First-principles data

formula & system & method & remark & desorption energy of both gaseous products [eV] \\
\hline
amorphous HfO2 (6.7 OH/nm²) & etch step *Hf + *OH + HF(g) + NH3(g) → *Hf-F + H2O(g) + NH3(g) (HF turning OH into H2O, with NH3 as the proton's relay), 1.19 nm² surface cell & r²SCAN+rVV10 & not checked against measurements; a better way to the gas may need less; one patch of a glass that a learned potential made; the product is barely a minimum & 2.01 \\
α-cristobalite SiO2(101) with 2.4 OSiMe3 and 2.4 OH per nm² & etch step (*O)Si(CH3)3 + HF(g) + HF(g) → (*O)SiF(CH3)2 + CH4(g) + HF(g) (HF replacing CH3, with a second HF as the proton's relay), 1.63 nm² cell & r²SCAN+rVV10 & not checked against measurements; a better way to the gas may need less & 0.50 \\